triclinic silver ditungstate(010) (P-1), terminated by half a layer of O over O, from the bulk band edges
functional: HSE06
ionization energy: 8.32 eV